{"formula": "Sn3Pd2RhYLa2", "case": "(010)-cut slab, ~13 Å thick ({10-10} of the parent hexagonal lattice), outermost La replaced by Lu", "xc": "HSE06 hybrid DFT", "WF [eV]": 3.5}
{"formula": "(100) Nb2TaGe2 surface", "sg": "P4/mbm", "case": "6.8 Å thick film", "xc": "WC", "WF [eV]": 4.1}
{"formula": "Ni4Cu3", "sg": "I4/mmm", "case": "(100) surface, 3.7 Å film", "xc": "GGA-PBEsol", "WF [eV]": 4.6}
{"formula": "(010) Ga2InN2As surface", "sg": "Imm2", "case": "3.6 Å thick film", "xc": "r2SCAN meta-GGA", "WF [eV]": 3.5}
{"formula": "(100) NiNbZrSi2 surface", "sg": "C2/m", "case": "8.7 Å thick film", "xc": "r²SCAN-L", "WF [eV]": 3.8}
{"formula": "Nb2Cu", "case": "(101) film, about 8 Å thick", "xc": "GGA-PBEsol", "WF [eV]": 4.2}
{"formula": "(11-20) NbHf2TiC4 surface", "sg": "R3m", "case": "8.0 Å thick film", "xc": "r2SCAN meta-GGA", "WF [eV]": 3.6}
{"formula": "V7Ru", "sg": "I4/mmm", "case": "(100) surface, 6.3 Å film", "xc": "GGA-PBEsol", "WF [eV]": 4.9}